otherwise hydrogen-covered (0001) face of GaN subjected to −1.5% strain parallel to the surface, reaction NH2* + H* → NH3(g) (recombinative desorption) at two neighbouring top atoms (Ga-NH2 and Ga-H), θ(H) = 3/4, in-plane cell area 1.02 nm² by r2SCAN+rVV10 (remark: this method missed its lab check on barriers; the surface rearranged as it relaxed) → activation barrier 1.70 eV, reverse barrier (from the adsorbed products) 0.42 eV, overall barrier (largest rise from any state to a later one, desorption included) 2.94 eV
bare Mo(110) vs. amorphous Si3N4 (4.3 nm⁻² NH2, 4.3 nm⁻² NH), initial uptake of Mo(CO)6 after the inhibitor butanal (100 Pa; a full layer wherever it stays), partial pressure of the precursor: 10 Pa by transition-state theory on r2SCAN+rVV10 (no better than guessing on published processes) (remark: this method missed its lab check on sticking probabilities; first steps on ideal surfaces, not a film's selectivity; one patch of a glass that a learned potential made; the slab has a lower form; this approach missed its lab check on selectivity; uptake on Mo(110) may be too low) → log10 of the uptake rate on Mo(110) over that on Si3N4 (150 °C) -39.7, log10 of the uptake rate on Mo(110) over that on Si3N4 (250 °C) -32.7, log10 of the uptake rate on Mo(110) over that on Si3N4 (350 °C) -28.0
amorphous In-Zn-O with In:Zn = 1:2, metal atom (of those within 4 Å) whose 1s level changes most at an O vacancy (charge +2) by r2SCAN meta-GGA (remark: such values missed their lab check, which had only other elements; a learned potential made the glass; some sites aren't minima in HSE06; some sites include a lasting rearrangement of the glass) → size of the quadrupole coupling C_Q of ¹¹⁵In (mean over 4 sites where that is In) 251 MHz, size of the quadrupole coupling C_Q of ¹¹⁵In (lowest of 4 sites where that is In) 193 MHz, size of the quadrupole coupling C_Q of ¹¹⁵In (highest of 4 sites where that is In) 351 MHz, scatter (1σ) of the size of the quadrupole coupling C_Q of ¹¹⁵In (over 4 sites where that is In) 69 MHz
bare Cu(100), ordered monolayer of the carboxylic acid C12H24O2 (R-COOH → RCOO* + ½ H2, R = undecyl) by r2SCAN+rVV10 on rev-vdW-DF2 geometries (remark: this kind of calculation missed its lab check) → packing density with the lowest energy per molecule (out of 3.94, 4.51 and 5.26) 3.94 molecules/nm²
gas-phase reaction In(vinyl)3 → In(vinyl)2 + vinyl by ωB97M(2)//PBE0-D3(BJ) (remark: not checked against measurements) → bond dissociation enthalpy at 298 K 309.3 kJ/mol
gaseous MnO3, name: manganese trioxide by B2GP-PLYP-D3(BJ)//ωB97X-D3(BJ) (remark: not checked against measurements) → vertical electron affinity 2.55 eV, adiabatic electron affinity 2.80 eV
hydroxylated alpha-phase Al2O3 (0001) with 15.3 × 10¹⁴ bridging OH groups per cm², Ti atom (bonded to 4 Cl, and to 3 O of the surface) of intact adsorbed TiCl4, adsorption density 0.73 nm⁻² by r2SCAN on r2SCAN+rVV10 geometries (remark: less sure, as electrons probably drifted into a level that the hole pulls down) → Bader charge of Ti (with the core hole, counting its charge) 1.86 e, adsorbate's gain of Bader electrons with the core hole (which overstates the charge transfer) 0.45
low-density amorphous structure of InGaZnO4 at 5.53 grams per cubic centimetre, O atom (bonded to 4 In; 3.05 Å from the defect) at an O vacancy holding one H (charge -1; as H on metal; the missing O was bonded to 2 In, 1 Ga and 1 Zn; nearest metals Zn at 1.9 Å, Ga at 2.0 Å, In at 2.6 Å, In at 2.8 Å and Ga at 3.2 Å) by LAK on r2SCAN geometries (remark: such values missed their lab check; a learned potential made the glass; metals trap two of the electrons, and in HSE06 such forms are almost never as stable as charge +1) → quadrupole coupling C_Q of ¹⁷O 1.83 MHz
diamond cubic Si (space group Fd-3m), Au on Si's site next to interstitial C, charge 0, spin 3/2, about Cs symmetry, nucleus: Au with 5 Si at 2.48 to 2.64 Å, part of the defect, 3.57 Å from the atom with the most spin by PBEsol on HSE06 geometries (remark: a state with opposed spins is lower; the ground state is unsure; not a gapped ground state in this method) → net spin on the atom (in its Voronoi cell) 0.243 electrons
Ti(CH3CH(CH3)OH)(CH3CH(CH3)O)3(NH) adsorbed on N/Ti-terminated TiN(100) by optB88-vdW//rev-vdW-DF2 (remark: the same calculation in rev-vdW-DF2 missed its lab check) → formation energy (against Ti(s), CH4(g), H2O(g), NH3(g) and H2(g)) 0.00 eV
the aqueous cleavage of the B-O bond of B(OH)2-OB(OH)2 (a cluster model of B2O3) by water, 3 further explicit waters, in pure water, an alternative to the lowest path found, associative path by DLPNO-CCSD(T)/CBS//B3LYP-D4 plus ωB97M-V/SMD solvation (remark: this method missed its lab check) → Gibbs energy barrier at 25 °C (largest rise from the reactants or any minimum reached first) 55.5 kJ/mol
surface-bound HCN on (10-11)-oriented hexagonal MoSi2 with silicon termination by optB88-vdW//rev-vdW-DF2 (remark: the same calculation in rev-vdW-DF2 missed its lab check on binding energies) → harmonic free energy of adsorption at 10 Pa (200 °C) -0.71 eV, harmonic free energy of adsorption at 10 Pa (300 °C) -0.44 eV, harmonic free energy of adsorption at 10 Pa (400 °C) -0.17 eV